First-principles data

* Al(CH₃)₃* → Al(CH₃)₂* + CH₃* on (CH₃)₃CN/Mo(321) ((CH₃)₃CN precoverage = 3.0 nm⁻²), A = 1.67 nm²: harmonic transition-state theory on RPBE//rev-vdW-DF2 (remark: the layer has a lower arrangement that the search missed; the layer rearranges into a higher form than its reference, and a lower one may exist; the search may have missed a lower arrangement of the layer; may be too fast, as any rise to the separated fragments isn't counted) log10 of the reaction probability per collision from the gas (300 °C, if the layer doesn't block it) -20.2
* reaction Ru(hfac)2(CO)2* → Ru(CF3C(O)CC(CF3)O)(hfac)(CO)2* + H* on Ru(0001) precovered with 3.8 NH per nm², 1.59 nm² cell, hfac: hexafluoroacetylacetonate: harmonic transition-state theory on r2SCAN+rVV10//rev-vdW-DF2 (remark: the same calculation in rev-vdW-DF2 missed its lab check on clean surfaces' barriers; any barrier to entering the layer is left out; may be too fast, as any rise to the separated fragments isn't counted) log10 of the reaction probability per collision from the gas (300 °C, if the layer doesn't block it) 0.0